Simulation summary

* amorphous In-Ga-Zn oxide (In:Ga:Zn = 1:3:6), O atom (neighbours Zn at 1.93 Å (which has 3 O), Zn at 1.95 Å (4 O), Zn at 2.00 Å (4 O), Zn at 2.00 Å (5 O); 2.51 Å from the defect) at interstitial H (charge 0; as H on metal; nearest metals Zn at 1.7 Å, Zn at 1.7 Å, Ga at 2.8 Å, Zn at 2.8 Å and Zn at 3.1 Å): HSE06 on r²SCAN geometries (remark: a learned potential made the glass; the structure isn't a minimum in HSE06; this form is never the stable one in HSE06) A_iso(¹⁷O) -23.7 MHz, ¹⁷O hyperfine principal value (smallest in magnitude) -5.3 MHz, principal ¹⁷O HFCC (middle in magnitude) -5.5 MHz, ¹⁷O HFC tensor principal value of greatest magnitude -60.2 MHz
* amorphous InGaZnO₄ with a low mass density of 5.24 g cm⁻³, O atom (neighbours Ga at 1.85 Å (which has 3 O), Ga at 1.91 Å (4 O), In at 2.40 Å (5 O); 2.74 Å from the defect) at an O vacancy holding one H (charge 0; as H on metal; the missing O was bonded to 2 Ga and 1 Zn; nearest metals Ga at 1.7 Å, Ga at 1.8 Å, Zn at 3.1 Å, Zn at 3.4 Å and In at 3.8 Å): r2SCAN meta-GGA (remark: not checked against measurements; a learned potential made the glass; this form is never the stable one in HSE06) A_iso(¹⁷O) -47.5 MHz, ¹⁷O hyperfine principal value (smallest in magnitude) -34.1 MHz, principal ¹⁷O HFCC (middle in magnitude) -34.2 MHz, ¹⁷O HFC tensor principal value of greatest magnitude -74.0 MHz
* amorphous In-Ga-Zn oxide (In:Ga:Zn = 2:1:1), O atom (neighbours Ga at 1.85 Å (which has 4 O), Ga at 1.89 Å (4 O), In at 2.40 Å (6 O); 2.05 Å from the defect) at an O vacancy (charge +1; the missing O was bonded to 1 In, 1 Ga and 1 Zn; nearest metals Zn at 1.7 Å, Ga at 2.0 Å, In at 2.2 Å, Ga at 2.8 Å and Zn at 3.5 Å): r2SCAN meta-GGA (remark: not checked against measurements; a learned potential made the glass; it may ionize in a larger cell; this form is never the stable one in HSE06) A_iso(¹⁷O) -40.3 MHz, ¹⁷O hyperfine principal value (smallest in magnitude) -31.8 MHz, principal ¹⁷O HFCC (middle in magnitude) -32.0 MHz, ¹⁷O HFC tensor principal value of greatest magnitude -57.0 MHz
* amorphous In-Ga-Zn oxide (In:Ga:Zn = 4:2:3), O atom (neighbours Ga at 1.89 Å (which has 4 O), In at 2.08 Å (5 O), In at 2.21 Å (6 O); H at 1.86 Å; 1.86 Å from the defect) at interstitial H (charge 0; as H on metal; nearest metals In at 2.0 Å, In at 2.2 Å, Ga at 2.3 Å, In at 2.5 Å and In at 3.3 Å): LAK on r²SCAN geometries (remark: a learned potential made the glass; this form is never the stable one in HSE06) A_iso(¹⁷O) -81.0 MHz, ¹⁷O hyperfine principal value (smallest in magnitude) -45.0 MHz, principal ¹⁷O HFCC (middle in magnitude) -46.0 MHz, ¹⁷O HFC tensor principal value of greatest magnitude -153 MHz